Crystal & Space group & Case & Theory & Remark & ΔE$_{sub}$ [eV] \\
\hline
La$_2$Sn$_2$O$_7$ & Fd-3m, no. 227 & substitutional Cd impurity at the Sn site (Cd$_{Sn}$), on 1 of 8 sublattice sites & HSE06 & - & 6.18 \\
inverse Heusler Fe$_2$CoGe & - & substitutional Rh impurity at the Co site (Rh$_{Co}$), on 1 of 8 sublattice sites & r2SCAN & doubtful: it includes the strain energy of another functional's geometry & -0.43 \\
Ba$_2$YPdO$_6$ & Fm-3m, no. 225 & substitutional Sc impurity at the Y site (Sc$_{Y}$), on 1 of 4 sublattice sites & r²SCAN+SOC & - & 0.07 \\
Ca$_2$Ru$_3$CoGe$_4$ & P-4m2, no. 115 & substitutional Os impurity at the Ru site (Os$_{Ru}$) (site 1 of 3), on 1 of 9 sublattice sites & PET-OMat-S (machine-learned potential) & - & 0.62 \\
beta-TeO$_3$ & - & substitutional Be impurity at the Te site (Be$_{Te}$), on 1 of 8 sublattice sites & r2SCAN & - & 4.71 \\
Cd$_5$HgTe$_6$ & P1, no. 1 & substitutional Mn impurity at the Cd site (Mn$_{Cd}$) (site 4 of 5), on 1 of 10 sublattice sites & PBEsol & - & 0.95 \\
Ca$_2$In$_8$Ga & Cmmm, no. 65 & substitutional Cd impurity at the In site (Cd$_{In}$) (site 3 of 3), on 1 of 24 sublattice sites & LDA & doubtful: it includes the strain energy of another functional's geometry & 0.02 \\
MnP-type PdSi & Pnma & Pt substituting for Pd, 1 in 16 & r²SCAN-L & doubtful: it includes the strain energy of another functional's geometry & -0.36 \\
Hf2Si & I4/mcm & Sn substituting for Si, 1 in 8 & PBEsol & - & 1.60 \\
Ni2ZrGe2 & P4/nmm & Si substituting for Ge (5-fold site), 1 in 16 & HSE06 & - & -0.60 \\
W$_3$MoSe$_3$Te$_5$ & P3m1, no. 156 & substitutional Sb impurity at the W site (Sb$_{W}$) (next to 6 Se), on 1 of 9 sublattice sites & r²SCAN+rVV10 & - & 2.89 \\
In2Si2O7 & Fd-3m & Cd substituting for In, 1 in 8 & r²SCAN+rVV10 & - & 2.70 \\
Zr$_2$Si & I4/mcm, no. 140 & substitutional Cr impurity at the Si site (Cr$_{Si}$), on 1 of 8 sublattice sites & BEEF-vdW & doubtful: it includes the strain energy of another functional's geometry & 3.32 \\
ZrPtSe$_2$Te$_2$ & P3m1, no. 156 & substitutional P impurity at the Se site (P$_{Se}$) (next to 3 Zr), on 1 of 8 sublattice sites & TM & doubtful: it includes the strain energy of another functional's geometry & 1.23 \\
CaCo$_6$As$_4$ & P-6m2, no. 187 & substitutional Pd impurity at the Co site (Pd$_{Co}$) (11-fold site), on 1 of 18 sublattice sites & r2SCAN & doubtful: the cells may be in different spin or electronic states, so their differences needn't come from the stated change & -0.15 \\
Ta$_2$NbAl$_9$ & I4/mmm, no. 139 & substitutional Pb impurity at the Al site (Pb$_{Al}$) (site 4 of 4), on 1 of 36 sublattice sites & PBEsol & - & 2.30 \\
In3B3P5As & P3m1 & Ga substituting for B (next to 3 As and 1 P), 1 in 9 & r²SCAN+SOC & - & -1.40 \\
In4Al3PAs6 & R3m & Ti substituting for In (site 1 of 4), 1 in 12 & rMS-RPBEl & doubtful: it includes the strain energy of another functional's geometry & 0.10 \\
WFeCo$_2$ & P4/mmm, no. 123 & substitutional Au impurity at the Fe site (Au$_{Fe}$), on 1 of 8 sublattice sites & r2SCAN & - & 1.11 \\
TiRuNiAl & F-43m, no. 216 & substitutional Cu impurity at the Ni site (Cu$_{Ni}$), on 1 of 8 sublattice sites & r2SCAN & - & 0.79 \\
ScCuSnSe2Te & Cmcm & In substituting for Sn, 1 in 6 & HSE06 & - & 0.01 \\
Pt$_{10}$GeSi$_4$ & P-1, no. 2 & substitutional Ga impurity at the Si site (Ga$_{Si}$) (site 2 of 2), on 1 of 8 sublattice sites & HSE06 & doubtful: it includes the strain energy of another functional's geometry & 0.26 \\
WCr$_4$Ga & F-43m, no. 216 & substitutional Cd impurity at the Ga site (Cd$_{Ga}$), on 1 of 4 sublattice sites & MS2 & doubtful: it includes the strain energy of another functional's geometry & 1.24 \\
majindeite (Mg$_2$Mo$_3$O$_8$) & - & substitutional Fe impurity at the Mg site (Fe$_{Mg}$) (4-fold site), on 1 of 4 sublattice sites & AM05 & doubtful: it includes the strain energy of another functional's geometry & 3.74 \\
InAl$_5$As$_4$Sb$_2$ & P3m1, no. 156 & substitutional Sn impurity at the Al site (Sn$_{Al}$) (site 4 of 5), on 1 of 20 sublattice sites & PBEsol & - & 1.07 \\
Ag$_4$CdGe$_2$S$_7$ & Cc, no. 9 & substitutional Pb impurity at the Ge site (Pb$_{Ge}$) (site 2 of 2), on 1 of 4 sublattice sites & PET-OMAD-S (machine-learned potential) & - & 1.07 \\
Si$_{11}$C$_3$ & Cm, no. 8 & substitutional As impurity at the Si site (As$_{Si}$) (site 7 of 11), on 1 of 33 sublattice sites & PBEsol & - & 0.02 \\
inverse perovskite Sr$_3$SnO & - & substitutional Ge impurity at the Sn site (Ge$_{Sn}$), on 1 of 7 sublattice sites & PBEsol & - & 0.60 \\
BaScCuTe3 & Cmcm & La substituting for Ba, 1 in 6 & r2SCAN & - & 0.85 \\
Ti3Al & P63/mmc & Rh substituting for Ti, 1 in 18 & r2SCAN & doubtful: it includes the strain energy of another functional's geometry & -0.64 \\
LiTl$_2$SbCl$_6$ & C2/m, no. 12 & substitutional Sn impurity at the Sb site (Sn$_{Sb}$), on 1 of 4 sublattice sites & MACE-MPA-0 (machine-learned potential) & - & -0.21 \\
Ca$_6$YSe$_8$ & I4/mmm, no. 139 & substitutional Hf impurity at the Ca site (Hf$_{Ca}$), on 1 of 12 sublattice sites & rev-vdW-DF2 & - & -0.65 \\